Calculated properties

rhombohedral GeRu₄Si₃ [R3, rhombohedral] | BEEF-vdW | bulk modulus K 195 GPa
orthorhombic Ca₂Cu₂In [Immm, orthorhombic] | DFT (r2SCAN) | bulk modulus K 52 GPa
tetragonal As₃Be₄Rb [P4/mmm, tetragonal] | DFT-PBEsol | bulk modulus K 48 GPa
tetragonal Ag₅SbY [P4/mmm, tetragonal] | hybrid DFT (HSE06) (remark: doubtful: it relaxed to a cell whose proportions differ from the given one's by over 8%) | bulk modulus K 65 GPa
tetragonal Cu₂InMg₃ [P4/mmm, tetragonal] | MACE-MPA-0 (machine-learned potential) | bulk modulus K 49 GPa
monoclinic CsH₂O₃PS [Cm, monoclinic] | MACE-MPA-0 (machine-learned potential) | bulk modulus K 17 GPa
monoclinic BaSe₂Te [Cc, monoclinic] | hybrid DFT (HSE06) (remark: doubtful: it relaxed to a cell whose proportions differ from the given one's by over 8%) | bulk modulus K 18 GPa
Nb3Ru [Pm-3n] | PET-OMAD-S (machine-learned potential) | bulk modulus K 191 GPa
TiGaSi [Cmcm] | PET-OMAD-S (machine-learned potential) | bulk modulus K 119 GPa
rhombohedral Fe₂O₆SbSc [R3, rhombohedral] | PET-OMat-S (machine-learned potential) (remark: not the ground state) | bulk modulus K 161 GPa
SrAg3Ga [I4mm] | PET-OMat-S (machine-learned potential) | bulk modulus K 53 GPa
monoclinic Hf₂S₄Se₄TiZr [C2/m, monoclinic] | PET-OMat-S+D3(BJ) (machine-learned potential) | bulk modulus K 40 GPa
monoclinic Cl₂K₃N₄Na [Cm, monoclinic] | DFT-PBEsol | bulk modulus K 20 GPa
ZrNbRuC [P-6m2] | PET-MAD-S 1.6 (machine-learned potential) | bulk modulus K 210 GPa
orthorhombic As₄Ga₆PSb [Pmm2, orthorhombic] | GFN1-xTB (tight binding) | bulk modulus K 58 GPa
half-Heusler RuTeZr | WC | bulk modulus K 154 GPa
monoclinic Cd₂HgS₃SeZn [Pm, monoclinic] | Stillinger-Weber (force field) | bulk modulus K 66 GPa
tetragonal B₂NP [P-4m2, tetragonal] | DFT-PBEsol | bulk modulus K 232 GPa
tetragonal CsI₂K₂ORb [I4mm, tetragonal] | DFT-PBEsol | bulk modulus K 13 GPa
hexagonal AlNTaTi [P-6m2, hexagonal] | PET-MAD-S 1.6 (machine-learned potential) | bulk modulus K 157 GPa
triclinic Bi₃P₄S₄Sb [P1, triclinic] | rVV10 | bulk modulus K 22 GPa
trigonal HgPbSe [P3m1, trigonal] | optPBE-vdW (remark: doubtful: it relaxed to a cell whose proportions differ from the given one's by over 8%) | bulk modulus K 17 GPa
cubic AlCa₂NbO₆ [Fm-3m, cubic] | DFT-PBEsol | bulk modulus K 185 GPa
triclinic MoO₁₂W₃ [P1, triclinic] | PET-OMat-S (machine-learned potential) | bulk modulus K 41 GPa